## CaAl2Si2 (11-20) (space group P-3m1), t_film = 4.1 Å
GGA-PBEsol results
valence band maximum below the vacuum level: 4.41 eV

## Ga3AlP2As2 (010) (space group Cm), t_film = 3.9 Å
HSE06@PBE results
valence band maximum below the vacuum level: 5.92 eV

## hexagonal-diamond Ge (space group P63/mmc), (0001) surface, 9.9 Å film, hydrogen-capped
HSE03 results
valence band maximum below the vacuum level: 4.52 eV

## scheelite-type HfSiO4 (space group I41/a), (001) surface, 5.3 Å film
RPBE results
valence band maximum below the vacuum level: 7.14 eV

## Janus SnSSe, 2D sheet, 4 monolayers
LDA results
remark: doubtful
valence band maximum below the vacuum level: 5.82 eV

## rutile-type SiO2 (110), t_film = 9.0 Å
GGA-PBE results
valence band maximum below the vacuum level: 7.73 eV
experiment: SiO2 (amorphous): ionisation energy = 9.4 eV

## GeSiO4 (010) (space group Cmmm), t_film = 12.3 Å
LAK results
valence band maximum below the vacuum level: 8.16 eV

## rhombohedral CrCl3 (space group R-3), sheet, 2 layers
rVV10 results
valence band maximum below the vacuum level: 6.82 eV

## beta-BaZn2As2 (101) (space group I4/mmm), t_film = 7.8 Å
r²SCAN results
valence band maximum below the vacuum level: 4.67 eV

## WSSe (space group R3m), 2D sheet, 2 monolayers
LDA results
remark: doubtful
valence band maximum below the vacuum level: 5.87 eV

## Al2CS (space group R3m), (11-20) surface, 13.8 Å film
HSEsol results
valence band maximum below the vacuum level: 5.28 eV

## LiH (space group Fm-3m), (110) surface, 5.6 Å film
HSE results
valence band maximum below the vacuum level: 5.15 eV

## In2AsSb (11-20) (space group P3m1), t_film = 9.1 Å
LDA results
valence band maximum below the vacuum level: 5.12 eV

## Al2Si2O7 (001) (space group C2/c), t_film = 8.8 Å
GGA-PBEsol results
valence band maximum below the vacuum level: 6.95 eV

## Al3P2As (11-20) (space group P3m1), t_film = 9.8 Å
HSE06@PBE results
valence band maximum below the vacuum level: 6.01 eV

## ZnSnS2 (space group R3m), sheet, 1 layer
LDA results
remark: doubtful
valence band maximum below the vacuum level: 6.04 eV